DFT results

## monoclinic HfO2, V_{Hf}-W_{Hf}, charge -1, spin 1/2, about C1 symmetry, nucleus: W with 7 O at 1.75 to 2.30 Å, part of the defect, 3.67 Å from the atom with the most spin
DFT-HSE06 results
remark: this charge is never the stable one
spin density integrated over the atom's Voronoi cell: 0.000 electrons

## zinc-blende GaP, Hf_{Ga}, charge 0, spin 1/2, about D2 symmetry, nucleus: Ga with 4 P at 2.35 to 2.37 Å, 3.92 Å from the atom with the most spin, mean of 4 alike
DD-PBE0 on HSE06 geometries results
spin density integrated over the atom's Voronoi cell: 0.022 electrons